| crystal | system | method | remark | result |
|---|---|---|---|---|
| clean (0001) facet of Ru | reaction C6H15O3Si* + H2 → Si(nPr)(OMe)3 + H* at a full inhibitor layer of trimethoxy(propyl)silane (bound by Si(nPr)(OMe)3 → SiC6H15O3* + ½ H2; 1.9 per nm²), surface cell area 1.57 nm², p = 10 Pa | transition-state theory on optB88-vdW//r2SCAN+rVV10 | r2SCAN+rVV10 missed its lab check on layers' densities and losses; a barrierless path may exist; a higher saddle may lie on the way; the adsorbed molecule has a nearly broken bond; the reference surface relaxed to a lower form | log10[k(250 °C)/s⁻¹] for the adsorbed precursor state reacting 12.7 |
| amorphous Si<sub>3</sub>N<sub>4</sub> with 4.3 NH<sub>2</sub> and 4.3 NH per 100 Å² of surface | reaction [C2H3O2]* + WCl5 → Cl* + [C2H3O2]WCl4 at a full inhibitor layer of acetic acid (bound by AcOH + NH2* → C2H3O2* + NH3; 4.3 per nm²), less one molecule per cell,, surface cell area 1.16 nm², p = 10 Pa | transition-state theory on rev-vdW-DF2//r2SCAN+rVV10 | not checked against measurements; its edge-sharing tetrahedra may be unusually reactive; one patch of a glass that a learned potential made; the slab has a lower form; with estimated vibrations | log10[k(400 °C)/s⁻¹] for the adsorbed precursor state reacting -1.4 |
| amorphous SiO2 with 4.1 OH per nm² | reaction O-[C8H11O2Si]* + Hf(NMe2)4 → O-Hf(NMe2)3* + [C8H11O2Si]NMe2 (Hf(NMe2)4 = tetrakis(dimethylamido)hafnium) at a full inhibitor layer of trimethoxy(phenyl)silane (bound by SiPh(OMe)3 + H* → SiC8H11O2* + CH4O; 2.1 per nm²), less one molecule per cell,, 1.45 nm² cell, gas at 10 Pa | transition-state theory on HSE06-D3(BJ)//r2SCAN+rVV10 | not checked against measurements; from a constrained structure, not a true saddle; one patch of a glass that a learned potential made; the reference layer relaxed to a lower form; the slab has a lower form; with estimated vibrations | log10[k(250 °C)/s⁻¹] for the adsorbed precursor state reacting -2.1 |
| amorphous Al<sub>2</sub>O<sub>3</sub> surface bearing 7.2 OH groups per nm² | reaction benzaldehyde → benzaldehyde* (bound by its C and its O), surface cell area 1.11 nm², p = 10 Pa | transition-state theory on rev-vdW-DF2//r2SCAN+rVV10 | this method missed its lab check on sticking probabilities; one patch of a glass that a learned potential made; the slab has a lower form; with estimated vibrations | log10[k(250 °C)/s⁻¹] for the adsorbed precursor state reacting 1.1 |
| clean (110) facet of W | reaction [C4H7O]* + MoO2Cl2 → Cl* + [C4H7O]MoO2Cl* at a full inhibitor layer of butanal (bound by butanal → C4H7O* + ½ H2; 4.0 per nm²), surface cell area 1.48 nm², p = 10 Pa | transition-state theory on rev-vdW-DF2//r2SCAN+rVV10 | not checked against measurements; a higher saddle may lie on the way; with estimated vibrations | log10[k(400 °C)/s⁻¹] for the adsorbed precursor state reacting 5.3 |
| Cu<sub>2</sub>O(100) with a bridging OH density of 5.6 nm⁻², as a model of the native oxide on Cu | reaction Ru(cymene)(chd) → C16H21Ru* + H* (by C-H scission; Ru(cymene)(chd) = (1,3-cyclohexadiene)(p-cymene)ruthenium), surface cell area 1.43 nm², p = 10 Pa | transition-state theory on rev-vdW-DF2//r2SCAN+rVV10 | this method missed its lab check on sticking probabilities; a lower path may exist; crowded by its periodic images; with estimated vibrations | log10[k(250 °C)/s⁻¹] for the adsorbed precursor state reacting -2.8 |
| bare Mo(110) | reaction MoCp2H2 → MoH(C5H5)2* + H* (MoCp2H2 = bis(cyclopentadienyl)dihydridomolybdenum) at a full inhibitor layer of bis(dimethylamino)dimethylsilane (bound by SiMe2(NMe2)2 → SiC6H17N2* + ½ H2; 2.0 per nm²), 1.54 nm² cell, gas at 10 Pa | transition-state theory on optB88-vdW//r2SCAN+rVV10 | not checked against measurements; from a constrained structure, not a true saddle; the inhibitors move aside, over an unknown barrier; the top may be a constrained point on the way into the layer; with estimated vibrations | log10[k(250 °C)/s⁻¹] for the adsorbed precursor state reacting -4.2 |
| amorphous HfO<sub>2</sub> surface bearing 6.7 OH groups per nm² | reaction O-H* + Hf(MeCp)2Me(OMe) → O-Hf(MeCp)2(OMe)* + CH4 (Hf(MeCp)2Me(OMe) = methoxo(methyl)bis(methylcyclopentadienyl)hafnium) at a full inhibitor layer of acetylacetone (enol) (bound by Hacac + OH* → C5H7O2* + H2O; 3.3 per nm²), surface cell area 1.19 nm², p = 10 Pa | transition-state theory on ωB97M-V//r2SCAN+rVV10 | not checked against measurements; a higher saddle may lie on the way; a spectator ligand has slipped on or left its metal; a surface atom is drawn up, over an unknown barrier; an unconfirmed saddle; one patch of a glass that a learned potential made; with estimated vibrations | log10[k(250 °C)/s⁻¹] for the adsorbed precursor state reacting -18.2 |